Calculated properties

Compound & Symmetry & Method & Calculated minimum direct band gap [eV] & Calculated fundamental gap including spin–orbit effects [eV] \\
\hline
orthorhombic YBO3 (yttrium borate) & Ama2 & HSE06 & 6.90 & 6.36 \\
Cs2RbScBi2 & Ibam & r2SCAN+rVV10 & 0.91 & 0.74 \\
monoclinic Cs2PbCe2Se6 & C2/m & r2SCAN+rVV10 & 0.94 & 0.86 \\
Li2B2S5 & Cmcm & HSE06 & 3.51 & 3.42 \\